Simulation summary

We ran HSE06 on MgCdS$_2$ [R32] and found that its ΔE$_f$ is -1.1 eV per atom.